Simulation summary

| Compound | Space group | Theory | Remark | Result |
|---|---|---|---|---|
| Sr2Sc2O5 | P4/mmm | DFT (r2SCAN) | has imaginary modes | ε∞ 3.93; refractive index (RI) 1.98; birefringence δ 0.046; R (below Eg) 0.108; optical polarizability 15.3 Å³ per formula unit; maximum polar-mode LO frequency ωLO 843 cm⁻¹ |
| Zn4BeS5 | I-4m2 | hybrid DFT (HSE06) | - | ε∞ 5.11; refractive index (RI) 2.26; birefringence δ 0.011; R (below Eg) 0.149; optical polarizability 25.5 Å³ per formula unit |
| Ti(AsO4)F | C2/c | DFT (r2SCAN) | - | ε∞ 3.92; ionic dielectric constant 15.0; refractive index (RI) 1.98; birefringence δ 0.223; R (below Eg) 0.108; optical polarizability 10.6 Å³ per formula unit |
| orthorhombic SiP2 | Pnma | r2SCAN and r2SCAN+rVV10 | - | ε∞ 8.52; ionic dielectric constant 0.65; refractive index (RI) 2.92; birefringence δ 0.556; R (below Eg) 0.240; optical polarizability 10.5 Å³ per formula unit |
| K2AuBi | Cmcm | r2SCAN and r2SCAN+rVV10 | - | ε∞ 8.11; ionic dielectric constant 6.17; refractive index (RI) 2.85; birefringence δ 0.842; R (below Eg) 0.231; optical polarizability 23.0 Å³ per formula unit |
| Cs3Re3S4I4 | Fm-3m | r2SCAN and r2SCAN+rVV10 | - | ε∞ 3.95; ionic dielectric constant 1.98; refractive index (RI) 1.99; birefringence δ 0.000; R (below Eg) 0.109; optical polarizability 58.4 Å³ per formula unit |
| CuNi9O10 | P-1 | hybrid DFT (HSE06) | - | ε∞ 5.23; refractive index (RI) 2.29; birefringence δ 0.066; R (below Eg) 0.153; optical polarizability 25.6 Å³ per formula unit |
| HfSnO4 | I-4m2 | DFT (r2SCAN) | - | ε∞ 3.81; ionic dielectric constant 6.30; refractive index (RI) 1.95; birefringence δ 0.014; R (below Eg) 0.104; optical polarizability 9.62 Å³ per formula unit |
| Ba3Cu2O5 | Immm | hybrid DFT (HSE06) | - | ε∞ 4.72; refractive index (RI) 2.17; birefringence δ 0.414; R (below Eg) 0.137; optical polarizability 21.5 Å³ per formula unit |
| W(PO4)F | C2/c | hybrid DFT (HSE06) | - | ε∞ 3.14; refractive index (RI) 1.77; birefringence δ 0.079; R (below Eg) 0.078; optical polarizability 9.37 Å³ per formula unit |
| Ag2CdSnS4 | Pmn21 | r2SCAN and r2SCAN+rVV10 | - | ε∞ 6.60; ionic dielectric constant 2.75; refractive index (RI) 2.57; birefringence δ 0.088; R (below Eg) 0.193; optical polarizability 30.1 Å³ per formula unit |
| MgPtO3 | R3c | DFT (r2SCAN) | - | ε∞ 8.14; ionic dielectric constant 3.27; refractive index (RI) 2.85; birefringence δ 0.133; R (below Eg) 0.231; optical polarizability 8.83 Å³ per formula unit |
| In2GeS | I-42d | r2SCAN and r2SCAN+rVV10 | - | ε∞ 11.9; ionic dielectric constant 4.87; refractive index (RI) 3.45; birefringence δ 0.241; R (below Eg) 0.304; optical polarizability 20.5 Å³ per formula unit |
| In3SbS6 | P21/m | hybrid DFT (HSE06) | - | ε∞ 7.96; refractive index (RI) 2.82; birefringence δ 0.462; R (below Eg) 0.227; optical polarizability 38.3 Å³ per formula unit |
| AgBi5S8 | F-43m | r2SCAN and r2SCAN+rVV10 | - | ε∞ 9.48; ionic dielectric constant 15.9; refractive index (RI) 3.08; birefringence δ 0.000; R (below Eg) 0.260; optical polarizability 68.1 Å³ per formula unit |
| InGaF4 | C2/c | hybrid DFT (HSE06) | - | ε∞ 3.27; refractive index (RI) 1.81; birefringence δ 0.214; R (below Eg) 0.083; optical polarizability 8.79 Å³ per formula unit |